Simulation summary

| Formula | Space group | Case | Functional | Remark | Result |
|---|---|---|---|---|---|
| tetragonal Ta5AlSi2 | I4/mcm, no. 140 | neutral interstitial H (H_i), simulation box of 32 atoms | r²SCAN | - | density of electronic states g(E) within roughly 0.4 eV on either side of the Fermi level 0.258 states/eV per atom |
| trigonal In2Bi2Te5 | P-3m1, no. 164 | substitutional Sn on the In site (Sn_In), 1/8 substitution | r2SCAN+rVV10 | doubtful | density of electronic states g(E) within roughly 0.4 eV on either side of the Fermi level 0.325 states/eV per atom |
| tetragonal Ca2AgGa3Al4 | P-4m2, no. 115 | neutral Ca interstitial (Ca_i), simulation box of 30 atoms | PBEsol | - | density of electronic states g(E) within roughly 0.4 eV on either side of the Fermi level 0.308 states/eV per atom |
| orthorhombic Pd5Au2Cu | Pbam, no. 55 | neutral vacancy on the Cu sublattice (V_Cu), simulation box of 32 atoms | PBEsol | - | density of electronic states g(E) within roughly 0.4 eV on either side of the Fermi level 1.151 states/eV per atom |
| hexagonal Cr4AuGaC2 | P-6m2, no. 187 | substitutional B on the C site (B_C), 1/8 substitution | r2SCAN+rVV10 | doubtful: the cells may be in different spin or electronic states, so their differences needn't come from the stated change | density of electronic states g(E) within roughly 0.4 eV on either side of the Fermi level 0.684 states/eV per atom |
| trigonal NbW2MoCo8 | P3m1, no. 156 | neutral Mo antisite on the W site (Mo_W) (next to 12 Co, 1 Nb and 3 W), simulation box of 36 atoms | PBEsol | - | density of electronic states g(E) within roughly 0.4 eV on either side of the Fermi level 1.497 states/eV per atom |
| orthorhombic Mg2Au | Pnma, no. 62 | - | r²SCAN | - | density of electronic states g(E) within roughly 0.4 eV on either side of the Fermi level 0.315 states/eV per atom |
| tetragonal TiCoRhAl | I-4m2, no. 119 | - | PBEsol | - | density of electronic states g(E) within roughly 0.4 eV on either side of the Fermi level 0.658 states/eV per atom; degree of spin polarisation around EF 24.84 %; GH 71.45 GPa; Hill Young's modulus EH 191.2 GPa; largest local magnetic moment (spin contribution) 0.700 μ_B; isotropic Poisson ratio (VRH) 0.338 |
| tetragonal Zr10Ti2PdIn3 | P4mm, no. 99 | middle pair | r2SCAN+SOC | - | density of electronic states g(E) within roughly 0.4 eV on either side of the Fermi level 1.064 states/eV per atom |
| monoclinic Ta3Nb8 | C2/m, no. 12 | neutral vacancy on the Nb sublattice (V_Nb) (next to 4 Nb and 4 Ta), simulation box of 33 atoms | HSE06 | - | density of electronic states g(E) within roughly 0.4 eV on either side of the Fermi level 1.118 states/eV per atom |
| Y3Si4 | Cmcm | - | r²SCAN | - | density of electronic states g(E) within roughly 0.4 eV on either side of the Fermi level 0.333 states/eV per atom; GH 58.69 GPa; Hill Young's modulus EH 141.1 GPa; isotropic Poisson ratio (VRH) 0.202 |
| orthorhombic HfVGa | Imma, no. 74 | substitutional Ti on the vanadium site (Ti_V), 1/12 substitution | r2SCAN+SOC | - | density of electronic states g(E) within roughly 0.4 eV on either side of the Fermi level 0.885 states/eV per atom |
| trigonal Hf6O | P-31m, no. 162 | neutral interstitial H (H_i), simulation box of 28 atoms | r2SCAN+D3(BJ)-ATM | - | density of electronic states g(E) within roughly 0.4 eV on either side of the Fermi level 0.560 states/eV per atom |
| Zr3Ta4C7 | Cm | Hf substituting for Zr (site 2 of 3), 1 in 9 | BEEF-vdW | - | density of electronic states g(E) within roughly 0.4 eV on either side of the Fermi level 0.276 states/eV per atom |
| rhombohedral Ba2Pt6BSb | R-3m, no. 166 | neutral Ba interstitial (Ba_i), simulation box of 30 atoms | PBEsol | - | density of electronic states g(E) within roughly 0.4 eV on either side of the Fermi level 0.389 states/eV per atom |
| tetragonal MgSn3 | I4/mmm, no. 139 | substitutional In on the Sn site (In_Sn) (site 2 of 2), 1/24 substitution | HSE06 | - | density of electronic states g(E) within roughly 0.4 eV on either side of the Fermi level 0.437 states/eV per atom |
| Hf2Si | I4/mcm | Pb substituting for Hf, 1 in 16 | OFR2 | - | density of electronic states g(E) within roughly 0.4 eV on either side of the Fermi level 0.474 states/eV per atom |
| tetragonal BaPtSn3 | I4mm, no. 107 | neutral Pt antisite on the Sn site (Pt_Sn) (9-fold site), simulation box of 25 atoms | HSE06 | - | density of electronic states g(E) within roughly 0.4 eV on either side of the Fermi level 0.319 states/eV per atom |
| trigonal Nb5V2CN6 | P3m1, no. 156 | substitutional P on the N site (P_N) (site 2 of 6), with 16.7% phosphorus | HSE06 | - | density of electronic states g(E) within roughly 0.4 eV on either side of the Fermi level 0.211 states/eV per atom |
| TaWMo3 | I4mm | Nb substituting for W, 1 in 5 | HSE06 | - | density of electronic states g(E) within roughly 0.4 eV on either side of the Fermi level 0.318 states/eV per atom |
| cubic Hf4Ru7Ge6 | Im-3m, no. 229 | - | rev-vdW-DF2 | - | density of electronic states g(E) within roughly 0.4 eV on either side of the Fermi level 0.546 states/eV per atom |
| tetragonal PbCuTe2 | P4/nmm, no. 129 | - | r²SCAN | - | density of electronic states g(E) within roughly 0.4 eV on either side of the Fermi level 0.217 states/eV per atom |
| hexagonal CaHf3N4 | P6_3/mmc, no. 194 | - | M11-L | - | density of electronic states g(E) within roughly 0.4 eV on either side of the Fermi level 0.260 states/eV per atom |
| Ge3SiC | C2/m | P substituting for C, 1 in 6 | HSE06 | - | density of electronic states g(E) within roughly 0.4 eV on either side of the Fermi level 0.067 states/eV per atom |